Q: What does DFT (LDA) give for Mn at the Σ5 (001) twist grain boundary in fcc Ir (substituting for Ir, 1.35 solute atoms per nm²)?
A: The magnetic moment of the Mn solute is 3.12 μB.